Calculated properties

When Ta7Sb (111) (space group F4132) is calculated with DFT (r2SCAN), the specific surface energy is 2.20 J m⁻². When Y2Ir3Ge5 (space group P4mm) is calculated with DFT (r2SCAN), the modulus of elasticity in shear is 40 GPa and the Young's modulus E is 110 GPa. We ran DD-r2SCANH with spin-orbit coupling on TiO(SeO3) (space group Pc) and found that its excess of the smallest direct bandgap over the fundamental bandgap at the DD-r2SCANH level is 0.08 eV. When MoPo2 (space group P63/mmc) is calculated with HSE06, on the structure from r2SCAN+D4, the ion-clamped dielectric constant from the HSE06 hybrid functional is 16.88. When RuBe3 (space group I4/mmm) (gap: HSE06, wavelength: 193, period: 100, width: 30, height: 150) is calculated with Meep, on r2SCAN, the 193 nm extinction ratio as a wire-grid polarizer is 25.2 dB and the transmittance of the wire-grid polariser at a wavelength of 193 nm is 30 %. When the (10-13) face of Rb2W3O9(TeO3) (space group P31c) is calculated with DFT (r2SCAN), the specific surface energy is 0.55 J m⁻². When In3TaO6 (space group P312) is calculated with DFT (r2SCAN), the ρ is 5.98 g/cm³, the decomposition energy (negative if stable) is 100 meV/atom and the E_coh is 5.32 eV per atom. We ran r2SCAN+rVV10 on IrSiSe (space group P21/c) and found that its magnetic moment is 0.00 Bohr magnetons per atom. When ordered LiAs0.5P0.5 (space group P21/c) is calculated with DFT (r2SCAN), the ρ is 2.94 g/cm³, the decomposition energy (negative if stable) is 21 meV/atom and the E_coh is 2.93 eV per atom. We ran DFT (r2SCAN) on FeSb2 (101) (space group Pnnm) and found that its vacuum work function is 4.69 eV. We ran Ziman's formula (on r2SCAN's electron-phonon coupling, with PBEsol's spin-orbit correction) on Pd3AuSb6Te2 (space group R-3) and found that its r2SCAN phonon-limited temperature coefficient of resistivity α at 300 K with any correction for spin-orbit coupling is 0.345 % per K. When TaMo (space group Pm-3m) is calculated with DFT (r2SCAN), the ΔE_f is -0.20 eV per atom.